First-principles data

| Formula | Space group | Case | Functional | Result | experiment |
|---|---|---|---|---|---|
| Na2YTe2Cl | No. 164 | - | DFT (r2SCAN) | D_calc 4.07 g cm⁻³; energy above the lowest-energy combination of other phases 24 meV/atom; crystal binding energy relative to isolated atoms 3.75 eV/atom | - |
| Li2MgCl4 | No. 227 | - | DFT (PBE) | D_calc 2.03 g cm⁻³; energy above the lowest-energy combination of other phases 44 meV/atom; crystal binding energy relative to isolated atoms 3.34 eV/atom | - |
| RbTlFe2O4 | No. 148 | - | r2SCAN+U | D_calc 5.85 g cm⁻³; energy above the lowest-energy combination of other phases 2 meV/atom | - |
| Tl3BiCl6 | No. 131 | - | DFT (PBE) | D_calc 5.10 g cm⁻³; energy above the lowest-energy combination of other phases -23 meV/atom; crystal binding energy relative to isolated atoms 2.79 eV/atom | - |
| LaBiCu2S4 | No. 2 | - | DFT (PBE) | D_calc 6.06 g cm⁻³; energy above the lowest-energy combination of other phases 40 meV/atom; crystal binding energy relative to isolated atoms 4.10 eV/atom | - |
| ZnGaAlTe4 | No. 82 | - | r2SCAN+rVV10 | D_calc 5.28 g cm⁻³; energy above the lowest-energy combination of other phases 1 meV/atom; crystal binding energy relative to isolated atoms 3.14 eV/atom | - |
| Mn2Co5As | No. 123 | - | DFT (r2SCAN) | D_calc 8.46 g cm⁻³; crystal binding energy relative to isolated atoms 4.26 eV/atom; total DOS at the Fermi energy 0.37 per eV per atom | - |
| LaSbSe | P21/m | no spin | DFT (r2SCAN) | D_calc 6.63 g cm⁻³; crystal binding energy relative to isolated atoms 4.75 eV/atom; total DOS at the Fermi energy 0.019 per eV per atom | - |
| NaCuFe2Se4 | No. 8 | - | DFT (r2SCAN) | D_calc 4.29 g cm⁻³; crystal binding energy relative to isolated atoms 3.61 eV/atom | - |
| Na9Sm6NbO16 | No. 10 | - | DFT (r2SCAN) | D_calc 5.35 g cm⁻³; energy above the lowest-energy combination of other phases 31 meV/atom | - |
| Ti2AgN | No. 194 | - | DFT (r2SCAN) | D_calc 6.68 g cm⁻³; energy above the lowest-energy combination of other phases 76 meV/atom; crystal binding energy relative to isolated atoms 5.27 eV/atom; total DOS at the Fermi energy 0.30 per eV per atom | - |
| lithium tungstate(IV) | - | - | DFT (r2SCAN) | D_calc 6.19 g cm⁻³; energy above the lowest-energy combination of other phases 26 meV/atom; crystal binding energy relative to isolated atoms 5.61 eV/atom | - |
| Li3RhH4 | No. 63 | - | DFT (r2SCAN) | D_calc 2.90 g cm⁻³; energy above the lowest-energy combination of other phases -18 meV/atom; crystal binding energy relative to isolated atoms 2.91 eV/atom | - |
| LuMn5Te8 | No. 156 | - | r2SCAN+rVV10 | D_calc 6.53 g cm⁻³; energy above the lowest-energy combination of other phases 45 meV/atom; crystal binding energy relative to isolated atoms 3.64 eV/atom | - |
| cubic iron(III) fluoride | No. 221 | - | r2SCAN+U | D_calc 3.27 g cm⁻³ | FeF3 (D0_12, R-3c): density 3.52 g/cm³ |
| In2TiBr6 | No. 162 | - | r2SCAN+rVV10 | D_calc 4.20 g cm⁻³; energy above the lowest-energy combination of other phases 59 meV/atom; crystal binding energy relative to isolated atoms 3.16 eV/atom | - |